{"formula": "As5 Ga4 In1", "sg": "P21, No. 4", "xc": "the study of doping limits (r2SCAN+rVV10, against HSE06's band edges)", "p-type doping limit relative to the valence band maximum [eV]": -0.87, "n-type doping limit below the CBM [eV]": -0.34}
{"formula": "Cd3 Pd2", "sg": "Immm, No. 71", "case": "(0 0 1) facet", "xc": "RPBE", "remark": "relaxed again to a volume 10% larger than its try's", "H adsorption energy (RPBE) [eV]": 0.47}
{"formula": "Ga1 Gd1 O3", "sg": "Pnma, No. 62", "xc": "HSE06", "calculated band gap Eg [eV]": 5.7}
{"formula": "Be1 C1 N2", "sg": "I-4m2, No. 119", "case": "neutral Be monovacancy, μ_Be at the Be-rich limit", "xc": "r2SCAN", "E_form [eV]": 6.0}
{"formula": "Ge6 Mn4 Ni7", "sg": "Im-3m, No. 229", "xc": "r2SCAN", "remark": "the magnetic order is undecided", "largest site-resolved magnetic moment [Bohr magnetons]": 3.99, "volume magnetization μ0M [T]": 0.00, "magnitude of the spin polarization at the Fermi level [%]": 0.00, "ferromagnetic stabilization energy relative to the lowest competing magnetic order [meV per magnetic atom]": -2}
{"formula": "La2 Pb1 Pd2", "sg": "P4/mbm, No. 127", "xc": "r2SCAN", "net spin moment [Bohr magnetons per atom]": 0.0}
{"formula": "Ni7 Pt1", "sg": "Fm-3m, No. 225", "case": "(3 3 1) facet", "xc": "r2SCAN", "E_surf [J m-2]": 2.3}
{"formula": "Al2 Ru2 Si1", "sg": "I4/mmm, No. 139", "case": "(1 1 0) facet", "xc": "r2SCAN", "electron work function [eV]": 4.7}